DFT results

r2SCAN+U run on Zn2FeScO5 (P63/mmc) finished: largest atomic moment = 3.78 μB, magnetisation = 0.00 T, lead of parallel spins over the best other order = -222 meV per magnetic atom
r2SCAN+U run on GeO3Ti2 (C2) finished: largest atomic moment = 0.63 μB, magnetisation = 0.00 T
r2SCAN+rVV10 run on BiCo2Se5Y (Cmcm) finished: largest atomic moment = 2.38 μB, magnetisation = 0.00 T, lead of parallel spins over the best other order = -54 meV per magnetic atom
r2SCAN meta-GGA run on BaY2Mg2C3 (P-1) (remark: the magnetic order is undecided) finished: largest atomic moment = 0.04 μB, size of the spin polarisation at Fermi level = 4 %
r2SCAN+rVV10 run on LiCu10Ta4Ni2S16 (P-4m2) (remark: the magnetic order is undecided) finished: largest atomic moment = 0.43 μB, magnetisation = 0.02 T, size of the spin polarisation at Fermi level = 100 %, lead of parallel spins over the best other order = 0.0 meV per magnetic atom
r2SCAN+rVV10 run on Mg3Se5Ti (P-3m1) (remark: the magnetic order is undecided) finished: largest atomic moment = 0.80 μB, magnetisation = 0.02 T, size of the spin polarisation at Fermi level = 56 %, lead of parallel spins over the best other order = 0.0 meV per magnetic atom
r2SCAN meta-GGA run on Fe2S4Ti (P-3m1) (remark: the magnetic order is undecided) finished: largest atomic moment = 3.21 μB, magnetisation = 0.00 T, size of the spin polarisation at Fermi level = 0.00 %, lead of parallel spins over the best other order = -323 meV per magnetic atom
r2SCAN meta-GGA run on AgHg2Pu5 (I4/mmm) finished: largest atomic moment = 5.73 μB, magnetisation = 1.70 T, size of the spin polarisation at Fermi level = 64 %, lead of parallel spins over the best other order = 56 meV per magnetic atom
r2SCAN meta-GGA run on GaN3Sc2 (P3m1) (remark: the magnetic order is undecided) finished: largest atomic moment = 0.24 μB, magnetisation = 0.01 T, size of the spin polarisation at Fermi level = 45 %, lead of parallel spins over the best other order = 1 meV per magnetic atom
r2SCANh run on As2FeIn2O10RuTh4 (P-4m2) (remark: the magnetic order is undecided) finished: largest atomic moment = 2.79 μB, magnetisation = 0.00 T
r2SCAN meta-GGA run on AsFeGe2Ni2 (Pnma) finished: largest atomic moment = 1.96 μB, magnetisation = 0.00 T, size of the spin polarisation at Fermi level = 0.00 %, lead of parallel spins over the best other order = -65.2 meV per magnetic atom
r2SCAN meta-GGA run on EuS6Ta2 (P21/c) (remark: the magnetic order is undecided) finished: largest atomic moment = 6.70 μB, magnetisation = 0.00 T, size of the spin polarisation at Fermi level = 0.00 %, lead of parallel spins over the best other order = -2 meV per magnetic atom
r2SCAN meta-GGA run on Co2Zn3 (P4132) finished: largest atomic moment = 1.68 μB, magnetisation = 0.59 T, size of the spin polarisation at Fermi level = 30 %, lead of parallel spins over the best other order = 70 meV per magnetic atom
r2SCAN+U run on Co3F12Mn (P-1) finished: largest atomic moment = 3.11 μB, magnetisation = 0.37 T, lead of parallel spins over the best other order = -56 meV per magnetic atom
r2SCAN+U+rVV10 run on Cl6Cs4Mn (R-3c) (remark: the magnetic order is undecided) finished: largest atomic moment = 4.53 μB, magnetisation = 0.00 T, lead of parallel spins over the best other order = 0.0 meV per magnetic atom
r2SCAN+U run on Ge3Ni2O8 (R-3m) finished: largest atomic moment = 1.69 μB, magnetisation = 0.00 T, lead of parallel spins over the best other order = -85.3 meV per magnetic atom
r2SCAN meta-GGA run on Mn3Al10 (P63/mmc) finished: largest atomic moment = 2.34 μB, magnetisation = 0.00 T, size of the spin polarisation at Fermi level = 0.00 %, lead of parallel spins over the best other order = -33 meV per magnetic atom
r2SCAN meta-GGA run on RbTiCdAs2 (Cccm) finished: largest atomic moment = 0.82 μB, magnetisation = 0.00 T, lead of parallel spins over the best other order = -3 meV per magnetic atom
r2SCAN meta-GGA run on Ba2CaMnSe4 (Cmc21) finished: largest atomic moment = 4.18 μB, magnetisation = 0.00 T, lead of parallel spins over the best other order = -36 meV per magnetic atom
r2SCAN+U run on Ga3O6V (Cm) finished: largest atomic moment = 1.51 μB, magnetisation = 0.00 T, lead of parallel spins over the best other order = -19 meV per magnetic atom
r2SCAN+rVV10 run on AgAs2Mn5 (I4/mmm) (remark: the magnetic order is undecided) finished: largest atomic moment = 3.97 μB, magnetisation = 0.28 T, size of the spin polarisation at Fermi level = 4 %, lead of parallel spins over the best other order = -136 meV per magnetic atom
r2SCAN meta-GGA run on AlCoIn2O6 (Amm2) (remark: the magnetic order is undecided) finished: largest atomic moment = 2.54 μB, magnetisation = 0.00 T
r2SCAN+U run on Li2Mn3GeO6 (P-31m) finished: largest atomic moment = 3.85 μB, magnetisation = 0.00 T, lead of parallel spins over the best other order = -249 meV per magnetic atom
r2SCAN meta-GGA run on GeMg2Sr (P42/mmc) (remark: the magnetic order is undecided) finished: largest atomic moment = 0.06 μB, magnetisation = 0.04 T, size of the spin polarisation at Fermi level = 54 %